Computed values

Within DFT-PBE, SrZrSe₃ (strontium zirconium selenide) in Pnma is found to have an E_form of -1.62 eV per atom. MgCu₄In intermetallic in F-43m was studied in DFT-PBE, where its volume per atom equals 14.8 Å^3/atom.